formula	system	theory	remark	result
low-density amorphous InGaZnO4 (4.75 g/cm³)	O atom (bonded to 2 In and 1 Ga; to 2 In, 1 Ga and 1 Zn without the defect; 3.18 Å from the defect) at an O vacancy holding two H (charge 0; as two H on metals; the missing O was bonded to 1 In and 3 Zn; nearest metals Zn at 1.8 Å, In at 1.9 Å, Zn at 2.0 Å, Zn at 3.2 Å and Zn at 3.2 Å)	r²SCAN	not checked against measurements; a learned potential made the glass; includes a lasting rearrangement of the glass; with the core hole its sign may differ	initial-state chemical shift of the O 1s binding energy from its mean in the defect-free film 0.01 eV; initial-state O 1s core-level binding energy shift relative to the same atom in the defect-free structure -0.12 eV
amorphous Ga-Zn oxide (Ga:Zn = 1:5)	O atom (bonded to 1 Ga and 3 Zn; 3.56 Å from the defect) at interstitial H (charge +1; as a hydroxyl; nearest metals Zn at 2.4 Å, Zn at 2.5 Å, Zn at 2.5 Å, Zn at 2.6 Å and Zn at 2.8 Å)	r²SCAN	not checked against measurements; a learned potential made the glass; includes a lasting rearrangement of the glass; without the cell's charged background, about 0.2 eV higher per unit of positive charge; with the core hole its sign may differ	initial-state chemical shift of the O 1s binding energy from its mean in the defect-free film 0.38 eV; initial-state O 1s core-level binding energy shift relative to the same atom in the defect-free structure -0.08 eV
amorphous Ga-Zn oxide (Ga:Zn = 1:1)	O atom (bonded to 2 Ga and 2 Zn; 3.16 Å from the defect) at interstitial H (charge -1; as a hydroxyl; nearest metals Ga at 2.5 Å, Zn at 2.6 Å, Zn at 2.7 Å, Ga at 2.7 Å and Ga at 3.6 Å)	r²SCAN	not checked against measurements; a learned potential made the glass; metals trap two of the electrons; includes a lasting rearrangement of the glass; without the cell's charged background, about 0.2 eV higher per unit of positive charge; with the core hole its sign may differ	initial-state chemical shift of the O 1s binding energy from its mean in the defect-free film 0.47 eV; initial-state O 1s core-level binding energy shift relative to the same atom in the defect-free structure -0.24 eV
amorphous indium-gallium oxide (2:1 In:Ga)	O atom (bonded to 2 In and 1 Ga; 3.71 Å from the defect) at an O vacancy holding one H (charge -1; as H on metal; the missing O was bonded to 3 In and 1 Ga; nearest metals In at 1.9 Å, Ga at 2.1 Å, In at 2.1 Å, In at 2.6 Å and In at 3.3 Å)	r²SCAN	not checked against measurements; a learned potential made the glass; the structure isn't a minimum in HSE06; it may ionize in a larger cell; metals trap two of the electrons, and in HSE06 such forms are almost never as stable as charge +1; without the cell's charged background, about 0.2 eV higher per unit of positive charge; with the core hole its sign may differ	initial-state chemical shift of the O 1s binding energy from its mean in the defect-free film -0.40 eV; initial-state O 1s core-level binding energy shift relative to the same atom in the defect-free structure 0.19 eV
amorphous mixed oxide of indium, gallium and zinc in the atomic proportions 2:1:2	O atom (bonded to 2 In and 1 Ga; 3.77 Å from the defect) at interstitial H (charge +1; as a hydroxyl; nearest metals In at 2.5 Å, In at 2.5 Å, In at 2.7 Å, Zn at 3.0 Å and In at 3.3 Å)	r²SCAN	not checked against measurements; a learned potential made the glass; without the cell's charged background, about 0.2 eV higher per unit of positive charge; with the core hole its sign may differ	initial-state chemical shift of the O 1s binding energy from its mean in the defect-free film 0.10 eV; initial-state O 1s core-level binding energy shift relative to the same atom in the defect-free structure 0.08 eV
amorphous gallium-zinc oxide (5:1 Ga:Zn)	O atom (neighbours Ga at 1.82 Å (which has 4 O), Ga at 1.86 Å (4 O), Zn at 2.03 Å (4 O)), undefected host, quenched structure no. 8	r²SCAN	not checked against measurements; a learned potential made the glass	initial-state chemical shift of the O 1s binding energy from its mean in the defect-free film 0.10 eV
amorphous In-Zn oxide (In:Zn = 2:1)	O atom (bonded to 3 In and 1 Zn; to 2 In and 1 Zn without the defect; 3.61 Å from the defect) at an O vacancy holding two H (charge +2; as one H on metal and a hydroxyl; the missing O was bonded to 2 In and 2 Zn; nearest metals Zn at 2.2 Å, In at 2.2 Å, Zn at 2.3 Å, In at 2.6 Å and In at 2.9 Å)	r²SCAN	not checked against measurements; a learned potential made the glass; includes a lasting rearrangement of the glass; without the cell's charged background, about 0.2 eV higher per unit of positive charge; with the core hole its sign may differ	initial-state chemical shift of the O 1s binding energy from its mean in the defect-free film 0.15 eV; initial-state O 1s core-level binding energy shift relative to the same atom in the defect-free structure 0.27 eV
amorphous gallium-zinc oxide (2:1 Ga:Zn)	O atom (bonded to 3 Ga; 3.24 Å from the defect) at interstitial H (charge -1; as a hydroxyl; nearest metals Ga at 2.5 Å, Ga at 2.7 Å, Ga at 3.1 Å, Ga at 3.3 Å and Ga at 3.3 Å)	r²SCAN	not checked against measurements; a learned potential made the glass; metals trap two of the electrons; includes a lasting rearrangement of the glass; without the cell's charged background, about 0.2 eV higher per unit of positive charge; with the core hole its sign may differ	initial-state chemical shift of the O 1s binding energy from its mean in the defect-free film -0.10 eV; initial-state O 1s core-level binding energy shift relative to the same atom in the defect-free structure -0.35 eV
amorphous In-Ga oxide (In:Ga = 1:5)	O vacancy holding one H (charge +1)	r²SCAN	not checked against measurements; a learned potential made the glass; without the cell's charged background, about 0.2 eV higher per unit of positive charge; with the core hole its sign may differ; some sites aren't minima in HSE06; some sites include a lasting rearrangement of the glass	O 1s core-level shift ΔE_B in the initial-state approximation, averaged over all O within 4 Å of the defect and referenced to those atoms without the defect (mean value for 24 sites) 0.14 eV; initial-state O 1s core-electron binding energy shift (ΔCEBE) from the same atoms in the defect-free host, averaged over O within 4 Å of the defect, minimum of 24 sites sampled -0.07 eV; initial-state O 1s binding energy shift (averaged over O atoms within 4 Å of the defect, relative to the same atoms in the defect-free structure, maximum of 24 sites) 0.33 eV
amorphous mixed oxide of indium, gallium and zinc in the atomic proportions 2:3:1	O atom (bonded to 3 In and 1 Zn; 3.01 Å from the defect) at interstitial H (charge -1; as a hydroxyl; nearest metals Zn at 2.4 Å, In at 2.5 Å, In at 2.5 Å, Ga at 2.7 Å and Ga at 2.7 Å)	r²SCAN	not checked against measurements; a learned potential made the glass; metals trap two of the electrons, and in HSE06 such forms are almost never as stable as charge +1; without the cell's charged background, about 0.2 eV higher per unit of positive charge; with the core hole its sign may differ	initial-state chemical shift of the O 1s binding energy from its mean in the defect-free film -0.46 eV; initial-state O 1s core-level binding energy shift relative to the same atom in the defect-free structure -0.20 eV
amorphous mixed oxide of indium, gallium and zinc in the atomic proportions 3:2:1	O atom (bonded to 1 In, 1 Ga and 1 Zn; 3.37 Å from the defect) at an O vacancy (charge 0; the missing O was bonded to 1 In, 1 Ga and 1 Zn; nearest metals Zn at 2.1 Å, In at 2.3 Å, Ga at 2.5 Å, Ga at 2.6 Å and Zn at 3.2 Å)	r²SCAN	not checked against measurements; a learned potential made the glass; with the core hole its sign may differ	initial-state chemical shift of the O 1s binding energy from its mean in the defect-free film -0.31 eV; initial-state O 1s core-level binding energy shift relative to the same atom in the defect-free structure -0.13 eV
amorphous indium-zinc oxide (1:3 In:Zn)	O atom (bonded to 2 In and 2 Zn; 3.28 Å from the defect) at an O vacancy with one H 2.1 Å away (charge -1; as H on metal; the missing O was bonded to 2 In and 2 Zn; the metals nearest to the vacant site are Zn at 1.7 Å, In at 2.0 Å, Zn at 2.3 Å, In at 2.6 Å and Zn at 2.6 Å)	r²SCAN	not checked against measurements; a learned potential made the glass; it may ionize in a larger cell; metals trap two of the electrons, and in HSE06 such forms are almost never as stable as charge +1; without the cell's charged background, about 0.2 eV higher per unit of positive charge; with the core hole its sign may differ	initial-state chemical shift of the O 1s binding energy from its mean in the defect-free film -0.45 eV; initial-state O 1s core-level binding energy shift relative to the same atom in the defect-free structure -0.16 eV